First-principles data

B3LYP-D4/C-PCM with no outer waters predicts that aqueous [SnF3(OH)2(H2O)]⁻ (octahedral, singlet) has a maximum harmonic frequency ω_max of 3802 cm-1.

B3LYP-D4/C-PCM with no outer waters predicts that NbOCl(OH)4²⁻ (aq) (distorted octahedron, spin multiplicity 1) has a maximum harmonic frequency ω_max of 3818 cm-1.

B3LYP-D4/C-PCM with no outer waters gives aqueous [MoO2(H2O)4]²⁺ (distorted octahedral, singlet) a maximum harmonic frequency ω_max of 3811 cm-1.

B3LYP-D4/C-PCM with no outer waters predicts that [Pd(CH3N5)(OH)(H2O)2]⁺(aq) (square planar, singlet, ligand bound by 1 ring N, protonated at ring N; ligand, in any protonation state: 5-aminotetrazolate) has a maximum harmonic frequency ω_max of 3783 cm-1.

B3LYP-D4/C-PCM with no outer waters gives the uncharged aqueous species [Fe(C2O4)(H2O)4] (octahedral, quintet, ligand bound by 2 carboxyl O; ligand, in any protonation state: oxalate) a maximum harmonic frequency ω_max of 3833 cm-1.

B3LYP-D4/C-PCM with no outer waters predicts that aqueous [Ag(CH2N5)(H2O)] (linear, singlet, ligand bound by 1 ring N; ligand, in any protonation state: 5-aminotetrazolate) has a maximum harmonic frequency ω_max of 3812 cm-1.

B3LYP-D4/C-PCM with no outer waters gives Fe(C3H4N2)(H2O)5³⁺ (aq) (octahedral, sextet, ligand bound by 1 ring N, protonated at ring N; ligand, in any protonation state: pyrazole) a maximum harmonic frequency ω_max of 3799 cm-1.

B3LYP-D4/C-PCM with no outer waters gives the uncharged aqueous species [TaO(C6H4NO2)(OH)2(H2O)] (distorted octahedral, singlet, ligand bound by 1 carboxyl O and 1 ring N; ligand, in any protonation state: picolinate) a maximum harmonic frequency ω_max of 3829 cm-1.